Simulation summary

With r2SCAN+rVV10, we obtain for VZrS4 [C2/m, monoclinic] a local magnetic moment on V of 1.11 μB.